Simulation summary

We ran r²SCAN on 3C-SiC(110) covered by NbGa3 and found that its interfacial energy γ is 2.44 J/m^2.

We ran r²SCAN on ZnO(0001) covered by TaAl3 and found that its interfacial energy γ is -2.69 J/m^2.

When CdS(0001) covered by V2C is calculated with r²SCAN, the interfacial energy γ is 0.50 J/m^2.

We ran r²SCAN on IrGe on α-Ga2O3(11-20) and found that its interfacial energy γ is 0.69 J/m^2.

When PdCoO2 on 3C-SiC(110) is calculated with r²SCAN, the interfacial energy γ is -0.70 J/m^2.

When β-Ga2O3(-201) covered by TaGe2 is calculated with r²SCAN, the interfacial energy γ is 0.72 J/m^2.

We ran r²SCAN on Cd2SeTe(110) covered by WGe2 and found that its interfacial energy γ is 1.17 J/m^2.

When GaN(10-10) covered by VZn3 is calculated with r²SCAN, the interfacial energy γ is 1.53 J/m^2.

We ran r²SCAN on Si(100) covered by Y3Si5, with O segregation and found that its interfacial energy γ is -0.02 J/m^2.

When c-BN(110) covered by Eu is calculated with r²SCAN, the interfacial energy γ is 2.30 J/m^2.

We ran r²SCAN on WGe2 on InP(110) and found that its interfacial energy γ is 1.23 J/m^2.

We ran r²SCAN on AlP(001) covered by Gd and found that its interfacial energy γ is -2.13 J/m^2.

We ran r²SCAN on GaSb(110) covered by Pt and found that its interfacial energy γ is -1.54 J/m^2.

We ran r²SCAN on AlGaN2(10-10) covered by TaB and found that its interfacial energy γ is 2.47 J/m^2.

When 6H-SiC(0001) covered by WGe2 is calculated with r²SCAN, the interfacial energy γ is 2.09 J/m^2.

We ran r²SCAN on Si(110) covered by Sb and found that its interfacial energy γ is 0.51 J/m^2.